Crystal; Case; Theory; Remark; Result
AuZn contact to AlN (0001); -; r²SCAN with HSE06 band edges; this method failed its lab check; "Ec − EF at the interface 2.27 eV; EF − Ev at the interface 3.34 eV"
tetragonal W₂B (101) deposited on tetragonal Cu₂HgSiTe₄ (110); -; r²SCAN+rVV10 with HSE06 band edges; this method failed a lab check: a barrier's change between two metals on one substrate; "Ec − EF at the interface 0.27 eV; EF − Ev at the interface 0.42 eV"
Mo (110)/YTaO₄ (010) interface; -; r²SCAN+rVV10 with HSE06 band edges; -; Ec − EF at the interface 0.86 eV
WSi2 on Si(110), with segregated In; -; r²SCAN with HSE06 band edges; this method failed its lab check; "Ec − EF at the interface 0.57 eV; EF − Ev at the interface 0.55 eV"
fluorine in an interstitial site at the interface of a NiSi₂(111) film on Si(111) with type-A orientation; sheet concentration of 1.95×10¹⁴ atoms/cm²; HSE; "another sort of site lies lower; a nearly equal site gives another shift; this method puts another site lower; a lone dopant may differ; an idealized interface; the same calculation in r2SCAN failed its lab check"; "electron SBH 0.72 eV; ΦBp 0.43 eV"
monoclinic HfTe₃ (101̄) deposited on tetragonal CuGaSe₂ (110); -; r²SCAN+rVV10 with HSE06 band edges; this method failed a lab check: a barrier's change between two metals on one substrate; "Ec − EF at the interface 0.77 eV; EF − Ev at the interface 0.60 eV"
I4/m Nb5Te4(110) on P4/nmm LaCuOSe(100); -; r²SCAN+rVV10 with HSE06 band edges; this method failed a lab check: a barrier's change between two metals on one substrate; "Ec − EF at the interface 1.38 eV; EF − Ev at the interface 1.25 eV"
Mo₃Ge contact to Ge (110); -; r²SCAN with HSE06 band edges; -; "Ec − EF at the interface 0.63 eV; EF − Ev at the interface 0.02 eV"
1L-PtSe₂ supported on Re (0001); -; r²SCAN+rVV10 with HSE06 band edges; this method failed a lab check: a barrier's change between two contacts, against spectra; "Ec − EF at the interface 1.023 eV; EF − Ev at the interface 0.718 eV"
AlB2-type YSi₂ (101̄0) deposited on zircon-type ZrSiO₄ (100); -; r²SCAN+rVV10 with HSE06 band edges; this method failed a lab check: a barrier's change between two metals on one substrate; "Ec − EF at the interface 1.43 eV; EF − Ev at the interface 5.05 eV"
Mo3Ge on Si(001); -; r²SCAN with HSE06 band edges; -; "Ec − EF at the interface 0.68 eV; EF − Ev at the interface 0.44 eV"
LaB₆ contact to β-Ga₂O₃ (001); -; r²SCAN with HSE06 band edges; this method failed its lab check; "Ec − EF at the interface -0.13 eV; EF − Ev at the interface 4.31 eV"
YRh₅ contact to 4H-SiC (0001̄); -; r²SCAN with HSE06 band edges; this method failed its lab check; "Ec − EF at the interface 1.00 eV; EF − Ev at the interface 2.13 eV"
Ba (110)/KBr (001) interface; -; r²SCAN+rVV10 with HSE06 band edges; -; Ec − EF at the interface 0.45 eV
Tm contact to β-Ga₂O₃ (010); -; r²SCAN with HSE06 band edges; "this method failed its lab check; 4f levels left out"; "Ec − EF at the interface -0.04 eV; EF − Ev at the interface 4.23 eV"
Mo2N on Si(111); -; r²SCAN with HSE06 band edges; this method failed its lab check; "Ec − EF at the interface 0.49 eV; EF − Ev at the interface 0.63 eV"